Computed values

crystal	space group	case	theory	remark	result
gas-phase dissociation NbCl4(OtBu)⁺ → NbCl4 + OtBu⁺ (rearranged)	-	-	ωB97M-V//ωB97X-D3(BJ)	not checked against measurements; the ion is at best metastable	dissociation energy at 0 K -0.27 eV
a 5-atom Zn cluster on Ti(0001)	-	lowest flat-lying form	GGA-PBEsol	the program warned about an electronic state; the slab's magnetism may be an artefact	shortest Zn-Zn distance within the cluster 2.64 Å; shortest distance to a surface Ti atom 2.50 Å; net Hirshfeld spin moment on the cluster 0.0 μB; adhesion energy against the free cluster frozen in this shape (positive if bound) 8.85 eV
slab model of the monoclinic HfO2 (-111) surface (P21/c, free-standing, 6 cation layers)	-	bare, doped with 2 La for Hf and 1 O vacancy per 44 Å² cell, dopants in the second cation layer	r²SCAN+rVV10	not checked against measurements; includes a move of the O vacancy to the surface	mean change on doping in the bond vectors of cation layer 1 (counted from the face near the dopants) 0.79 Å; mean change on doping in the bond vectors of cation layer 2 (counted from the face near the dopants) 0.67 Å; mean change on doping in the bond vectors of cation layer 3 (counted from the face near the dopants) 0.17 Å; mean change on doping in the bond vectors of cation layer 4 (counted from the face near the dopants) 0.05 Å; mean change on doping in the bond vectors of cation layer 5 (counted from the face near the dopants) 0.02 Å; mean change on doping in the bond vectors of cation layer 6 (counted from the face near the dopants) 0.02 Å
WN	Pm-3m	S migration by the interstitial mechanism, at rest S takes a site of N and pushes that atom out	PBEsol + harmonic transition-state theory on rescaled r²SCAN geometries and vibrations	not checked against measurements; the lowest interstitial has a host atom off its site, which may take a high barrier to reach; in the undisturbed crystal it would dissolve less, bind to vacancies more strongly and perhaps move faster; one saddle of the network is mostly a move of host atoms, with an assumed prefactor; a lower path may have been missed; most of the impurity would be trapped at vacancies, so a measured diffusivity would be lower	log10 of the diffusivity in m²/s (100 °C) -63.3; log10 of the diffusivity in m²/s (400 °C) -38.2; log10 of the diffusivity in m²/s (800 °C) -26.6; activation energy of diffusion (Arrhenius slope at 400 °C) 4.16 eV; log10 of the diffusion prefactor D0 in m²/s (400 °C) -7.1
amorphous ternary oxide containing gallium and zinc in a mole ratio of 5 to 1	-	Ga atom (with a share of the trapped electrons; neighbours O at 1.88, 1.92 and 1.95 Å; nearest metal Ga at 2.49 Å; 4.66 Å from the defect) at interstitial H (charge -1; as a hydroxyl; nearest metals Ga at 2.4 Å, Ga at 2.5 Å, Ga at 2.6 Å, Ga at 2.6 Å and Ga at 2.9 Å)	HSE06 on r²SCAN geometries	such values missed their lab check; a learned potential made the glass; metals trap two of the electrons; includes a lasting rearrangement of the glass; the sign means little, as η is near 1	quadrupole coupling C_Q of ⁷¹Ga 16.0 MHz; field-gradient asymmetry η 0.95
the intermediate in the aqueous cleavage of the Si-N bond of SiH(OH)2-NHSiH3 (a cluster model of silicon nitride) by H2PO4⁻	-	3 further explicit waters, etchant at 1 mol/L, associative path; at this point: adduct	ωB97M-V/SMD//B3LYP-D4	-	Si-N Wiberg bond order (bond to the leaving group) 0.35; intrinsic atomic orbital charge on the central Si 1.60 e; intrinsic atomic orbital charge on the leaving N -0.94 e
(101)-oriented alpha-cristobalite SiO2 with 4.9 Q3 Si-OH surface sites per nm²	-	band of the O-H stretch of weakly hydrogen-bonded OH bonded to Si (the lower in wavenumber of 2 such; 2 modes per cell) at the reacting site after the step Zn-O-H* + HfCl4 → Zn-O-HfCl3* + HCl (earlier: ZnMe2 binds at O-H and loses Me as CH4, then H2O replaces the grafted group's Me with OH, releasing CH4), 1.6 nm² cell	r²SCAN+rVV10	the product may have lower forms	mean length of the stretching bonds 0.968 Å; Cartesian force constant between the bond's two atoms (along the bond) 47.1 eV/Å²; hydrogen-bond length from H to Cl or O 2.38 Å
monoclinic HfO2	P21/c	(W_Hf–Mg_Hf) defect complex, charge -1, spin 1/2, about C1 symmetry, nucleus: Mg with 7 O at 2.04 to 2.46 Å, part of the defect, 3.19 Å from the atom with the most spin	HSE06 hybrid DFT	the isotropic part lacks core polarization	isotropic ²⁵Mg hyperfine coupling a -1.73 MHz; axial ²⁵Mg hyperfine coupling b (A∥ = a + 2b) -0.18 MHz